| Compound | Space group | System | Functional | Result |
|---|---|---|---|---|
| LaFe(11-20) slab | R-3m, no. 166 | 3.9 Å thick layer | GGA-PBEsol | density of states within about 0.2 eV of the Fermi level 1.406 states/eV per atom; spin polarisation near the Fermi level -1.84 %; largest spin moment on one atom 0.987 μB |
| lanthanum aluminum germanide | - | (110) surface slab, approximately 8 Å thick, with Ga on the outermost Al sites | vdW-DF-cx | density of states within about 0.2 eV of the Fermi level 0.470 states/eV per atom |